First-principles data

- Lu5Ge3C (space group P6_3/mcm), geometry optimized at the r²SCAN level: r2SCAN + SOC + Boltzmann transport with a constant mean free path (remark: the same calculation in r2SCAN missed its lab check; so anisotropic that a polycrystal's value can lie far from the mean) apparent carrier concentration from the magnitude of the mean Hall coefficient at 295 K 2.98 ×10²² cm⁻³, Hall mobility at 295 K divided by the mean free path in nm 0.749 cm²/Vs
- reaction Mo(N(CH3)2)(NH)* → Mo(HN(CH3)2)N* on Mo/N-terminated β-Mo2N(001): harmonic transition-state theory on optB88-vdW//rev-vdW-DF2 (remark: the same calculation in rev-vdW-DF2 missed its lab check on barriers) 200 °C forward rate constant, log10(k/s⁻¹) -8.8, 300 °C forward rate constant, log10(k/s⁻¹) -4.8, 400 °C forward rate constant, log10(k/s⁻¹) -1.9
- gaseous ReH2, name: rhenium dihydride: ωB97M-V//ωB97X-D3(BJ) (remark: a ground state's spin is unsure) ΔE_elec (quartet − sextet) 0.06 eV
- acetylacetone (enol) adsorbed on amorphous SiO2 with 4.1 Si-CH3 per nm², coverage 0.69 per nm², reacted: C6H11O2 (with CH3 from the surface, on Si), 1 O-H bond opened and 1 C-C and 1 O-H bonds formed: r2SCAN+rVV10 (remark: not checked against measurements; one small patch, and a learned potential made the glass; other products may be lower) reactive adsorption energy E_ads vs. gas-phase adsorbate (more negative = stronger binding) -1.43 eV
- HF-mediated Si–N bond cleavage in the Si(NH2)2F-NHSiH3 cluster model of SiN_x in water, with 2 extra explicit water molecules and 1 M etchant, via an associative route: r2SCAN-D4/SMD//B3LYP-D4 (remark: this method missed its lab check; probably overstates the barrier, as another protonated group would leave first; ωB97M-V's Si-N barriers are far below those from measured etch rates) ΔG‡(25 °C, largest rise from reactants or any earlier minimum) 48.5 kJ mol⁻¹, common logarithm of the transition-state theory (TST) rate per bond per second in 1 molar etchant at 25 °C 4.3
- a-InGaZnO4 model prepared by cooling at 270 K/ps, O atom (bonded to 2 Ga and 2 Zn; 3.22 Å from the defect) at an O vacancy holding two H (charge +2; as one H on metal and a hydroxyl; the missing O was bonded to 3 Zn; nearest metals Zn at 1.8 Å, Zn at 2.2 Å, Zn at 2.5 Å, Zn at 3.2 Å and In at 3.7 Å): HSE06 on r2SCAN geometries (remark: such values missed their lab check; a learned potential made the glass) C_Q (e²qQ/h) of ¹⁷O 3.85 MHz
- HCOOH adsorbed on Mo(110), with half a layer of O in threefold hollows (2×1), coverage 0.89 per nm², intact: r2SCAN+rVV10 (remark: at best metastable, as a reacted form is lower in r2SCAN+rVV10) substrate deformation energy E_def,sub 0.15 eV, molecular deformation energy on adsorption 0.36 eV, interaction energy between the distorted adsorbate and distorted surface -1.76 eV, change in nonlocal dispersion energy on adsorption -0.28 eV, adsorption-induced change in zero-point energy 0.01 eV, maximum harmonic frequency of the adsorbate 3113 1/cm
- SiClI_ads → SiCl_ads + I_ads on silicon-terminated NbSi2(10-12): r2SCAN+rVV10//rev-vdW-DF2 (remark: the same calculation in rev-vdW-DF2 missed its lab check; the saddle has no imaginary mode on a rigid slab; the surface itself rearranges; the top lies below the separated reactants or products) reaction barrier measured from the adsorbed reactant -0.15 eV
- amorphous HfO2 with 6.7 OH per nm², reaction OH* + BuNH2 → C4H10N* + H2O (BuNH2 = butylamine), 1.19 nm² cell, gas at 10 Pa: transition-state theory on r2SCAN+rVV10 (remark: not checked against measurements; one patch of a glass that a learned potential made) Ea,des of the gaseous product at 250 °C (Arrhenius) 0.85 eV, log10 of the pre-exponential of the product desorption step in s⁻¹ at 250 °C 16.8, lg(k_des/s⁻¹) for gaseous product desorption, T = 250 °C 8.6
- reaction SiHFBr2⁺(g) → SiHBr2(g) + F⁺(g): ωB97M-V//ωB97X-D3(BJ) (remark: not checked against measurements) dissociation energy (T = 0 K) 13.38 eV
- Si(110), with one H on each top Si atom, band of the antisymmetric Hf-Cl stretch of Cl bonded to Hf (2 modes per cell) at the reacting site after the step Si-H* + HfCl4 → Si-HfCl3* + HCl, 1.3 nm² cell: DFT (PBEsol) (remark: not checked against measurements; the product may have lower forms; rough, from few k-points) integrated IR absorption intensity per cell, summed over both in-plane polarisations 190 km/mol
- amorphous indium zinc oxide (1:1 In:Zn) with one O replaced by Cl: DD-PBE0 (remark: a learned potential made the glass; not checked against measurements; the sites that gave a value needn't be typical) SD over sites of the energy of incorporation from ½Cl2 into an existing oxygen vacancy (charge 0 before, +1 after, Fermi level at the conduction band edge) 0.44 eV, SD over sites of the energy of incorporation from ½Cl2 into an existing oxygen vacancy (charge +2 before, +1 after, Fermi level at the conduction band edge) 0.57 eV
- gaseous SiFBr2, name: dibromofluorosilyl radical: ωB97X-D3(BJ) zero-point vibrational energy 0.146 eV
- acid–base equilibrium [Ce(C6H5O2)(H2O)7]²⁺ ⇌ H⁺ + [Ce(C6H4O2)(H2O)7]⁺ in aqueous medium, ligand, in any protonation state: catecholate: PBE0-D3(BJ)/SMD//B3LYP-D4 with no outer waters and a literature proton hydration energy (remark: the same calculation in ωB97M-V/SMD missed its lab check; the method's mean absolute error on like measurements is 4.1 log units) ionisation constant pKa at 25 °C 7.7
- Al3Sc (scandium trialuminide) (space group Pm-3m), Si diffusing by the vacancy mechanism, on the Al sublattice, in a pair with one Al vacancy: r2SCAN meta-GGA (remark: this method missed its lab check) Q at fixed vacancy concentration 0.98 eV
- reaction CH3C(CH2)C(CH3)CH3* → dmbd* + H* on Ru(0001), dmbd: 2,3-dimethylbutadiene: harmonic transition-state theory on RPBE//rev-vdW-DF2 200 °C forward rate constant, log10(k/s⁻¹) 10.7, 300 °C forward rate constant, log10(k/s⁻¹) 11.0, 400 °C forward rate constant, log10(k/s⁻¹) 11.3, base-10 logarithm of the per-site reverse rate constant in s⁻¹ at 300 °C and unit coverages 5.1
- the transition state of the gas-phase insertion SiH(CH3)3 + SiH2 → CH3SiH2SiH(CH3)CH3, singlet path: ωB97X-D3(BJ) unsigned imaginary frequency νi 374 1/cm, q_Hirshfeld (first reactant fragment) 0.08 e
- manganese atom replacing aluminum at the Σ3 [1-10](111) symmetric tilt grain boundary in IrAl of CsCl type, one solute per 0.62 nm² of boundary area: r2SCAN meta-GGA (remark: not checked against measurements) solute segregation energy to the energetically preferred site from a substitutional site in bulk IrAl (negative if bound) -0.07 eV
- bare W(110) surface, reaction Hf(MeCp)2Me(OMe) → C14H19HfO* + H* (by C-H scission; Hf(MeCp)2Me(OMe) = methoxo(methyl)bis(methylcyclopentadienyl)hafnium) at a full inhibitor layer of ethanol (bound by EtOH → C2H5O* + ½ H2; 6.7 per nm²), less one molecule per cell,, 10 Pa gas pressure, 1.48 nm² cell: transition-state theory on optB88-vdW//r2SCAN+rVV10 (remark: not checked against measurements; a product has no bond to the surface, and might desorb; the reference layer relaxed to a lower form; with estimated vibrations) log10(k_−1/s⁻¹) for the reverse step at 250 °C 2.9
- TaAs (tantalum arsenide) (space group I4_1md), freestanding NW (wire axis ∥ [110], D = 0.6 nm), wire stoichiometry Ta4As4, 8 atoms in the 1D unit cell, temperature 300 K, axial current flow: PBEsol on rescaled r2SCAN geometries (remark: not checked against measurements; partly reconstructed from the ideal cut) ballistic conductance at E − EF = -0.2 eV 3.04 G₀, ballistic conductance at E − EF = -0.1 eV 3.00 G₀, ballistic conductance at E − EF = +0.1 eV 2.99 G₀, ballistic conductance at E − EF = +0.2 eV 2.81 G₀
- m-ZrO2(-111) hydroxylated with 4.5 bridging OH nm⁻², reaction MoCl5 → MoCl4* + Cl* at a full inhibitor layer of aniline (bound by aniline + OH* → C6H6N* + H2O; 2.3 per nm²), 10 Pa gas pressure, 1.33 nm² cell: transition-state theory on r2SCAN+rVV10 (remark: not checked against measurements; an unconfirmed saddle; other bonds change too; with estimated vibrations) log10 of the prefactor of the reaction from the adsorbed state in s⁻¹ at 400 °C 13.2, lg(k/s⁻¹) for the reaction starting from the adsorbed state, 400 °C 10.2
- gas-phase reaction [InMe2(SMe)]2 → 2 InMe2(SMe): CCSD(T)//PBE0-D3(BJ) (remark: not checked against measurements) dissociation enthalpy at 298 K 160.6 kJ mol⁻¹
- a-SiN:H with 20 at.% H (Si44N62H26 model), one H2O molecule, saddle point at one cell's diffusion bottleneck, centred 0.76 Å from the closest atom of the pristine glass, with a shortest contact of 1.76 Å (H–H): r2SCAN+rVV10 (remark: the glass is a bond-switching model; for the intact gas, which may also react with the glass; the gas reacts beyond the saddle) net Bader charge on the molecule -0.03 e, maximum intramolecular bond length d_max 0.979 Å, maximum atomic displacement of the glass 1.56 Å, glass strain energy 2.11 eV
- parallel bilayer of SnSe2 on HfSe2 in AbC CaB stacking, bottom-up stacking notation, uppercase anions, strained into a commensurate 1×1 cell: HSE06-D3(BJ) on r2SCAN+rVV10 geometries (remark: not checked against measurements; sensitive to the layer spacing, which this method didn't relax) ΔE relative to AbC AbC stacking 132.96 meV per unit cell
- gas-phase reaction SiH3I → SiH2I + H: CCSD(T)//PBE0-D3(BJ) (remark: not checked against measurements) ΔrH(298 K) 375.5 kJ mol⁻¹
- parallel-stacked 3-layer MoS2 with an AbA BcB AbA sequence, stacking listed bottom to top, anions in uppercase: r2SCAN+rVV10 (remark: not checked against measurements) interlayer binding energy Eb per interface 21.90 meV/Å²
- surface step HI* + O* → OH* + I* over Co/Si-terminated CoSi(100): harmonic transition-state theory on optB88-vdW//rev-vdW-DF2 (remark: the same calculation in rev-vdW-DF2 missed its lab check on barriers) lg(kf/s⁻¹) at 200 °C, site-normalised, unit coverages 10.2, lg(kf/s⁻¹) at 300 °C, site-normalised, unit coverages 10.6, lg(kf/s⁻¹) at 400 °C, site-normalised, unit coverages 10.9, base-10 logarithm of the per-site reverse rate constant in s⁻¹ at 300 °C and unit coverages 1.6
- α-alumina (space group R-3c), Sb(Al), M_tot = 1 μ_B at q = +1, M_tot = 0 μ_B at q = 0: DD-r2SCAN (remark: one charge is never the lowest (negative U)) ε(+/0) − Ev 5.26 eV, donor ionization energy (+/0) 4.89 eV
- Rh (space group Fm-3m), free-standing 0.66 nm thick (111) film, 3 atomic layers, with 8 N atoms/nm² adsorbed in an ordered layer on the top face: RPBE on rescaled r2SCAN geometries (remark: this method missed its lab check on elements' work functions) average work function of the top and bottom surfaces 5.39 eV
- one Cu atom on freestanding single-layer h-BN with an isolated B monovacancy, relaxed adsorbed position, 71 atoms per periodic cell of the sheet: HSE06+rVV10 on r2SCAN+rVV10 geometries highest occupied level relative to vacuum on the atom side -6.38 eV, E_LUMO vs. vacuum level on the side with the atom -3.94 eV
- amorphous Si3N4 with surface densities of 4.3 NH2 and 4.3 NH per nm², WCl5 adsorbed on a full inhibitor layer of acetic acid (bound by AcOH + NH2* → C2H3O2* + NH3; 4.3 per nm²), 1.16 nm² periodic slab model: rev-vdW-DF2//r2SCAN+rVV10 (remark: not checked against measurements; one patch of a glass that a learned potential made; the slab has a lower form) molecular adsorption energy (negative if bound) -0.90 eV
- isolated F⁰–Cs⁰ atom pair, pair energy minus the sum of the isolated-atom energies, lowest state found: scalar-relativistic r2SCAN (remark: not checked against measurements) interatomic potential at 1.1 Å 45.78 eV, interatomic potential at 1.2 Å 26.97 eV, interatomic potential at 1.3 Å 15.52 eV, interatomic potential at 1.4 Å 8.372 eV, interatomic potential at 1.5 Å 3.740 eV, interatomic potential at 1.6 Å 0.623 eV